First-principles data

| formula | symmetry | system | functional | V/N [Å³ per atom] |
|---|---|---|---|---|
| Ga4PAs3 | Amm2 | - | r2SCAN | 22 |
| YNb | R-3m | - | PBEsol | 22 |
| Mo-Ir-Cu compound Mo2IrCu | Pmm2 | at 8 GPa | PET-OMAD-S (machine-learned potential) | 14 |
| cesium lithium indium bromide Cs2LiInBr6 | P4/mmm | P4/mmm order with 67% unlike pairs | PET-MAD-S 1.6 (machine-learned potential) | 33 |
| Ga6TeS2Se3 | P321 | -2.4% biaxial strain in the (0001) plane | PBE+D3(BJ) | 24 |
| Pd-Ru-Co-Pt compound PdRuCo4Pt2 | P2/m | - | PBEsol | 13 |
| Zn7S4Se3 | R3m | R3m order with 14% unlike pairs | Stillinger-Weber (force field) | 21 |
| HfSiC2 | P6_3mc | +1.6% biaxial strain in the (0001) plane | SevenNet-0 (machine-learned potential) | 13 |